Formula & Space group & Method & Result \\
\hline
trigonal AsTe & P$\bar{3}$m1, trigonal & r²SCAN+rVV10 & occupation n_4s per As atom 1.9; As 4s-band center vs. E$_F$ (occupied states) -11.15 eV; occupation n_4p per As atom 3.1; As 4p-band center vs. E$_F$ (occupied states) -4.34 eV; occupation n_5s per Te atom 1.9; Te 5s-band center vs. E$_F$ (occupied states) -11.62 eV \\
orthorhombic RbC$_2$N$_2$I$_3$ & Pmmn, orthorhombic & r²SCAN+rVV10 & occupation n_4p per Rb atom 6.0; mean energy of the filled rubidium 4p states measured from the valence band edge -9.52 eV; occupation n_2p per C atom 2.3; mean energy of the filled carbon 2p states measured from the valence band edge -3.99 eV; occupation n_2p per N atom 3.6; mean energy of the filled nitrogen 2p states measured from the valence band edge -3.63 eV \\
tetragonal TiAg$_4$ & I4/m, tetragonal & DFT-r2SCAN & occupation n_3d per Ti atom 2.9; Ti 3d-band center vs. E$_F$ (occupied states) -1.57 eV; occupation n_4d per Ag atom 9.8; Ag 4d-band center vs. E$_F$ (occupied states) -5.21 eV \\
Cs2Li4BiAs & Pmm2 & r²SCAN+rVV10 & occupation n_4s per As atom 1.7; mean energy of the filled arsenic 4s states measured from the valence band edge -9.50 eV; occupation n_4p per As atom 4.9; mean energy of the filled arsenic 4p states measured from the valence band edge -1.47 eV \\
rhombohedral SrBi$_2$Se$_4$ & R$\bar{3}$m, rhombohedral & r²SCAN+rVV10 & occupation n_6s per Bi atom 2.0; mean energy of the filled bismuth 6s states measured from the valence band edge -10.36 eV; occupation n_6p per Bi atom 2.3; occupation n_4p per Se atom 4.8; mean energy of the filled selenium 4p states measured from the valence band edge -2.19 eV \\
tetragonal MnPd$_7$Sb$_2$ & I4/mmm, tetragonal & DFT-r2SCAN & occupation n_3d per Mn atom 5.4; Mn 3d-band center vs. E$_F$ (occupied states) -3.02 eV; occupation n_4d per Pd atom 9.4; Pd 4d-band center vs. E$_F$ (occupied states) -3.03 eV; occupation n_5s per Sb atom 1.6; Sb 5s-band center vs. E$_F$ (occupied states) -10.20 eV \\
orthorhombic SrSnTeSe & Pmm2, orthorhombic & r²SCAN+rVV10 & occupation n_5s per Sn atom 1.9; mean energy of the filled tin 5s states measured from the valence band edge -6.12 eV; occupation n_5p per Sn atom 1.9; occupation n_5s per Te atom 1.8; mean energy of the filled tellurium 5s states measured from the valence band edge -11.05 eV; occupation n_5p per Te atom 5.0 \\
rhombohedral Pd$_2$CuAg & R$\bar{3}$m, rhombohedral & DFT-r2SCAN & occupation n_4d per Pd atom 9.4; Pd 4d-band center vs. E$_F$ (occupied states) -2.44 eV; occupation n_3d per Cu atom 9.8; Cu 3d-band center vs. E$_F$ (occupied states) -2.08 eV; occupation n_4d per Ag atom 9.9; Ag 4d-band center vs. E$_F$ (occupied states) -4.54 eV \\
Ti2Mn2RhIrGa2 & P-4m2 & DFT-r2SCAN & occupation n_5d per Ir atom 8.0; mean energy of the filled iridium 5d states measured from the valence band edge -3.46 eV; occupation n_4s per Ga atom 1.2; mean energy of the filled gallium 4s states measured from the valence band edge -7.70 eV; occupation n_4p per Ga atom 2.8; mean energy of the filled gallium 4p states measured from the valence band edge -3.62 eV \\
monoclinic Pd$_6$Ag$_5$Sn & P2/m, monoclinic & DFT-r2SCAN & occupation n_5p per Sn atom 2.6; Sn 5p-band center vs. E$_F$ (occupied states) -4.13 eV \\
hexagonal Dy$_5$Si$_3$C & P6$_3$/mcm, hexagonal & DFT-r2SCAN & occupation n_5d per Dy atom 2.0; occupation n_3p per Si atom 3.1; Si 3p-band center vs. E$_F$ (occupied states) -1.75 eV; occupation n_2p per C atom 3.2; C 2p-band center vs. E$_F$ (occupied states) -1.67 eV \\
hexagonal Na$_6$MnSe$_4$ & P6$_3$mc, hexagonal & r²SCAN+rVV10 & occupation n_3d per Mn atom 5.4; mean energy of the filled manganese 3d states measured from the valence band edge -2.36 eV; occupation n_4p per Se atom 5.3; mean energy of the filled selenium 4p states measured from the valence band edge -1.74 eV \\
rhombohedral ZnMnSn$_2$O$_6$ & R3, rhombohedral & r²SCAN+U & occupation n_3d per Zn atom 9.9; mean energy of the filled zinc 3d states measured from the valence band edge -5.26 eV; occupation n_3d per Mn atom 5.2; mean energy of the filled manganese 3d states measured from the valence band edge -2.11 eV; occupation n_5s per Sn atom 0.6; mean energy of the filled tin 5s states measured from the valence band edge -7.38 eV \\
tetragonal Ti$_4$GeBi$_2$ & I4/mcm, tetragonal & DFT-r2SCAN & occupation n_6s per Bi atom 1.7; Bi 6s-band center vs. E$_F$ (occupied states) -11.31 eV; occupation n_6p per Bi atom 3.7; Bi 6p-band center vs. E$_F$ (occupied states) -3.01 eV \\
YAg(SO4)2 & P21/m & DFT-r2SCAN & occupation n_4d per Ag atom 9.9; mean energy of the filled silver 4d states measured from the valence band edge -1.22 eV; occupation n_4d per Y atom 1.1; mean energy of the filled yttrium 4d states measured from the valence band edge -5.60 eV; occupation n_3p per S atom 1.2; mean energy of the filled sulfur 3p states measured from the valence band edge -7.81 eV \\
orthorhombic CsKPbO$_3$ & Cmcm, orthorhombic & DFT-r2SCAN & occupation n_5p per Cs atom 5.9; mean energy of the filled cesium 5p states measured from the valence band edge -7.38 eV; occupation n_3p per K atom 6.0; mean energy of the filled potassium 3p states measured from the valence band edge -11.67 eV; occupation n_6s per Pb atom 1.0; mean energy of the filled lead 6s states measured from the valence band edge -6.24 eV \\